Crystal; Symmetry; System; Method; Remark; Defect formation enthalpy ΔH_f [eV]
MnCl2Br2; P-1; neutral H interstitial, 30-atom cell, from the pure elements; rVV10; -; -0.20
RbAmCO5; P63/mmc; neutral C vacancy, 48-atom cell, from the pure elements; N12; doubtful: it includes the strain energy of another functional's geometry; 6.65
ordered MnGa0.25Al0.75; #47; neutral missing Mn atom (next to 8 Al and 4 Mn), vs. pure elements, 32 atoms/cell; DFT-HSE06; doubtful: it includes the strain energy of another functional's geometry; 0.56
ScHCl; #166; neutral missing H atom, vs. pure elements, 24 atoms/cell; optB88-vdW; doubtful: it includes the strain energy of another functional's geometry; 1.05